tetragonal strontium copper oxychloride (space group I4/mmm), I_Cl, 1 in 10 by HSE06 → density of states within about 0.4 eV of the Fermi energy 0.094 states/eV per atom
monoclinic alumina(001) slab (space group P21/c), 7.5 Å film by r²SCAN → ionization energy 7.1 eV